{"formula": "Mo (110), bare", "case": "reaction tBuCOOH → C5H9O* + O* + H* (in which further bonds part too; tBuCOOH = pivalic acid), lateral cell area: 1.12 nm²", "xc": "optB88-vdW//r²SCAN+rVV10", "remark": "r2SCAN+rVV10 missed its lab check on barriers", "reaction barrier from the adsorbed state [eV]": 0.50, "transition-state energy relative to the separated reactants [eV]": -1.44}
{"formula": "F-terminated amorphous SiO2 (4.1 F nm⁻²)", "case": "reaction F* + RuO4 → RuO4F* (bound by one of its O in the place of that F), lateral cell area: 1.45 nm²", "xc": "ωB97M-V//r²SCAN+rVV10", "remark": "r2SCAN+rVV10 missed its lab check on barriers; its electronic state is in doubt; one patch of a glass that a learned potential made; the saddle may be that of another motion; the slab has a lower form", "reaction barrier from the adsorbed state [eV]": 1.67, "transition-state energy relative to the separated reactants [eV]": 1.17}
{"formula": "β-Si3N4(0001) surface terminated with 6.0 OH nm⁻² and 6.0 NH nm⁻²", "case": "reaction N-H* + HfI4 → N-HfI3* + HI, lateral cell area: 1.50 nm²", "xc": "r²SCAN+rVV10", "remark": "this method missed its lab check on barriers; includes a surface proton's move; other bonds change too; the saddle may be that of another motion; the slab has a lower form", "reaction barrier from the adsorbed state [eV]": 2.51}
{"formula": "otherwise H-covered Si(001)-2×1, with its top two layers of Ge", "case": "reaction B2H6(g) → BH3* + BH3(g) (dissociative adsorption) at the two atoms of one dimer (bare Ge and bare Ge), 2.36 nm² slab cell", "xc": "HSE06-D3(BJ)//r²SCAN+rVV10", "remark": "r2SCAN+rVV10 missed its lab check on barriers; a lower path may exist; the products lie above the transition state; the saddle covers only part of the step", "energy barrier measured from the adsorbed state [eV]": 0.56, "transition-state energy relative to the separated reactants [eV]": 0.13, "effective energy barrier including the desorption step (largest climb from any state to any later state) [eV]": 1.10}
{"formula": "H-saturated Ge(100)-(2×1) dimer surface, one H per dimer atom", "case": "reaction Ge-H* + SiCl4 → Ge-SiCl3* + HCl (ligand exchange on a hydrogen-ended surface), 1.28 nm² slab cell", "xc": "rev-vdW-DF2//r²SCAN+rVV10", "remark": "not checked against measurements", "energy barrier measured from the adsorbed state [eV]": 1.57, "transition-state energy relative to the separated reactants [eV]": 1.28, "reverse reaction barrier relative to the adsorbed product state [eV]": 1.22, "effective energy barrier including the desorption step (largest climb from any state to any later state) [eV]": 1.57}
{"formula": "Si(100)-(2×1) surface with every surface dimer terminated by one H per atom", "case": "etch step (*Si)SiF3 + HF(g) + HF(g) → *SiH + HF(g) + SiF4(g) (HF breaking the last Si-Si back bond, with a second HF as the proton's relay; once the site has reacted with 2 HF), lateral cell area of 1.18 nm²", "xc": "ωB97M-V//r²SCAN+rVV10 with a CCSD(T) cluster correction", "remark": "r2SCAN+rVV10 missed its lab check on barriers", "energy barrier from the adsorbed state [eV]": 1.90, "transition-state energy relative to the separated reactants [eV]": 1.27, "backward barrier from an intermediate [eV]": 3.27}
{"formula": "hydroxylated monoclinic HfO2(-111), with 2.3 terminal OH and 2.3 bridging OH per nm²", "case": "reaction O-H* + TaCl5 → O-TaCl4* + HCl (first ligand exchange), 1.31 nm² cell", "xc": "RPBE//r²SCAN+rVV10", "remark": "r2SCAN+rVV10 missed its lab check on barriers; other bonds change too; the saddle may be that of another motion", "energy barrier measured from the adsorbed state [eV]": 1.24, "transition-state energy relative to the separated reactants [eV]": 0.16, "backward barrier from an intermediate [eV]": 0.42, "effective energy barrier including the desorption step (largest climb from any state to any later state) [eV]": 1.24}
{"formula": "non-crystalline Al2O3 with 7.2 surface OH groups per square nanometer", "case": "reaction C5HF6O2* + H* → Hhfac at a full inhibitor layer of hexafluoroacetylacetone (enol) (bound by Hhfac + OH* → C5HO2F6* + H2O; 2.7 per nm²), lateral cell area: 1.11 nm²", "xc": "HSE06-D3(BJ)//r²SCAN+rVV10", "remark": "r2SCAN+rVV10 missed its lab check on layers' densities and losses; one patch of a glass that a learned potential made; the slab has a lower form", "energy barrier to reaction [eV]": 1.16, "reaction energy ΔE, products in the adsorbed state [eV]": 1.06, "reaction energy including product desorption [eV]": 1.59, "byproduct desorption energy, E_des [eV]": 0.53}
{"formula": "bare TiN(100)", "case": "reaction [C5H9O2]* + Ru(EtCp)2 → EtCp* + [C5H9O2]Ru(EtCp)* (Ru(EtCp)2 = bis(ethylcyclopentadienyl)ruthenium) at a full inhibitor layer of pivalic acid (bound by tBuCOOH → C5H9O2* + ½ H2; 3.9 per nm²), less one molecule per cell,, 1.78 nm² cell", "xc": "r²SCAN+rVV10", "remark": "not checked against measurements; a lower path may exist; a structure isn't fully relaxed; from a constrained structure, not a true saddle; its electronic state is in doubt", "reaction barrier from the adsorbed state [eV]": 7.33}
{"formula": "Cl-covered Ru(0001) (6.0 Cl atoms per nm² on the terrace)", "case": "etch step *RuOCl2 + *Cl → RuOCl3(g) (the Ru is an adatom, and takes Cl from the terrace), lateral cell area of 1.01 nm²", "xc": "RPBE//r²SCAN+rVV10", "remark": "not checked against measurements; a structure isn't fully relaxed; its electronic state is in doubt", "kinetic barrier [eV]": 0.16, "activation energy of the reverse reaction, measured from the adsorbed products [eV]": 0.02}
{"formula": "bare rutile TiO2(110)", "case": "reaction HfCl4 → HfCl3* + Cl* (dissociative adsorption), 1.15 nm² slab cell", "xc": "rev-vdW-DF2//r²SCAN+rVV10", "remark": "r2SCAN+rVV10 missed its lab check on barriers; sensitive to the slab's thickness", "energy barrier measured from the adsorbed state [eV]": 0.26, "transition-state energy relative to the separated reactants [eV]": -1.54, "Ea,rev [eV]": 0.02, "energetic span of the reaction path (largest rise from any state to a later one) [eV]": 0.26}
{"formula": "Mo native oxide, modeled as a-MoO3 with 4.1 OH/nm²", "case": "reaction O-H* + Hf(NMe2)4 → O-Hf(NMe2)3* + HNMe2 (Hf(NMe2)4 = tetrakis(dimethylamido)hafnium) at a full inhibitor layer of acetic acid (bound by AcOH + OH* → C2H3O2* + H2O; 4.1 per nm²), less one molecule per cell,, lateral cell area: 1.46 nm²", "xc": "r²SCAN+rVV10", "remark": "not checked against measurements; a structure isn't fully relaxed; from a constrained structure, not a true saddle; its electronic state is in doubt; one patch of a glass that a learned potential made; the reference layer relaxed to a lower form; the true top may be higher", "reaction barrier from the adsorbed state [eV]": 0.17}
{"formula": "a-SiO2 with OH:Si = 1:6 (Si36O75H6 cell)", "case": "reaction Si-O + H2O → Si-OH + H-O of one molecule with one Si-O bond, for the bond that gave the lowest TS in the search", "xc": "r²SCAN+rVV10", "remark": "barely checked against measurements; the glass is a bond-switching model; probably about 0.2 eV too low, to judge by coupled cluster on molecules", "barrier height from the molecule's lowest-energy configuration adjacent to the bond [eV]": 0.74}
{"formula": "clean (10-10) facet of wurtzite-structure ZnO", "case": "ligand transfer O* + CF4 → O-CF3* + F*, which hands F to a top Zn atom (originally bonded to 3 O), lateral cell area of 1.34 nm²", "xc": "r²SCAN+rVV10", "remark": "not checked against measurements", "energy barrier from the adsorbed state [eV]": 2.16, "transition-state energy relative to the separated reactants [eV]": 1.82, "reverse reaction barrier [eV]": 3.51, "effective barrier, defined as the largest rise from any state to a later state [eV]": 2.16}
{"formula": "fluorinated silicate glass (SiOF) containing 7 at.% F (Si36F8O68 cell)", "case": "reaction Si-O + NH3 → Si-NH2 + H-O of one molecule with one Si-O bond, averaged over 3 representative bonds", "xc": "r²SCAN on r²SCAN+rVV10 geometries", "remark": "barely checked against measurements; the glass is a bond-switching model; probably about 0.2 eV too low, to judge by coupled cluster on molecules; at some sites it includes the molecule's move from another atom, where it may react more easily", "barrier height from the molecule's lowest-energy configuration adjacent to the bond [eV]": 1.88}
{"formula": "otherwise H-covered 4H-SiC(11-20)", "case": "reaction H(g) + NH2* → NH* + H2(g) (abstraction by a radical) at a surface Si atom, H bonded to a neighbouring C, A = 1.07 nm² per cell", "xc": "r²SCAN+rVV10", "remark": "this method missed its lab check on barriers", "energy barrier measured from the adsorbed state [eV]": 0.47, "transition-state energy relative to the separated reactants [eV]": 0.35, "reverse reaction barrier relative to the adsorbed product state [eV]": 0.29, "effective energy barrier including the desorption step (largest climb from any state to any later state) [eV]": 0.47}
{"formula": "Si0.75Ge0.25(001)-(2×1) with H background coverage around the reaction site, fully strained to Si (−1.0%)", "case": "reaction SiHCl3(g) → SiHCl2* + Cl* (dissociative adsorption) at the two atoms of one dimer (bare Si and bare Si), 2.36 nm² slab cell", "xc": "RPBE//r²SCAN+rVV10", "remark": "r2SCAN+rVV10 missed its lab check on barriers; one random arrangement of the alloy", "energy barrier measured from the adsorbed state [eV]": 0.30, "transition-state energy relative to the separated reactants [eV]": 0.47, "Ea,rev [eV]": 1.95, "energetic span of the reaction path (largest rise from any state to a later one) [eV]": 0.47}
{"formula": "W (110), bare", "case": "reaction toluidine → C7H8N* + H* (by C-H scission; toluidine = p-toluidine), lateral cell area: 1.13 nm²", "xc": "rev-vdW-DF2//r²SCAN+rVV10", "remark": "r2SCAN+rVV10 missed its lab check on barriers", "reaction barrier from the adsorbed state [eV]": 0.63, "transition-state energy relative to the separated reactants [eV]": -2.66}
{"formula": "amorphous H12Si108 (a-Si:H, 10 at.% H)", "case": "reaction Si-H + H2O → Si-OH + H2 of one molecule with one Si-H bond, at one 1.49 Å bond picked as typical, with the attacked Si bonded to H at 1.49, H at 1.49, Si at 2.30 and Si at 2.30 Å, and the leaving H to 1 Si", "xc": "rev-vdW-DF2 on r²SCAN+rVV10 geometries", "remark": "barely checked against measurements; a learned potential made the glass; probably about 0.2 eV too low, to judge by coupled cluster on molecules", "barrier height from the molecule's lowest-energy configuration adjacent to the bond [eV]": 1.16}